formula; method; result
cubic LaAlO₃(110) on a tetragonal PbTiO₃(100) substrate; r²SCAN+rVV10 with HSE06 band edges; "hole barrier from LaAlO₃ into PbTiO₃ -0.747 eV; electron barrier from PbTiO₃ into LaAlO₃ 1.26 eV"
P63/mmc MoTe2(0001) on Fm-3m MgO(100); r²SCAN+rVV10 with HSE06 band edges; "hole barrier from MoTe₂ into MgO 1.22 eV; electron barrier from MgO into MoTe₂ -4.26 eV"
LaOBr(001) on a PdSe₂(001) substrate; r²SCAN+rVV10 with HSE06 band edges; hole barrier from LaOBr into PdSe₂ -2.52 eV
BaSe(100) on a PtF₄(010) substrate, fit 3; r²SCAN+rVV10 with HSE06 band edges; "hole barrier from BaSe into PtF₄ 1.88 eV; electron barrier from PtF₄ into BaSe 1.25 eV"
P63mc GaN(11-20) on P-4m2 AlGaAs2(112) [zincblende (110)]; r²SCAN+rVV10 with HSE06 band edges; "hole barrier from GaN into AlGaAs₂ -1.32 eV; electron barrier from AlGaAs₂ into GaN 0.129 eV"
InSe(0001) (P6₃/mmc) on a Ba₂NF(011̄2) substrate, fit 2; r²SCAN+rVV10 with HSE06 band edges; "hole barrier from InSe into Ba₂NF -0.974 eV; electron barrier from Ba₂NF into InSe -1.69 eV"
AgScO₂(011̄2) on a BP(100) substrate; r²SCAN+rVV10 with HSE06 band edges; "hole barrier from AgScO₂ into BP -2.33 eV; electron barrier from BP into AgScO₂ -0.755 eV"
I-42d CuAlS2(110) on Fm-3m KBr(110); r²SCAN+rVV10 with HSE06 band edges; "hole barrier from CuAlS₂ into KBr 1.44 eV; electron barrier from KBr into CuAlS₂ -0.946 eV"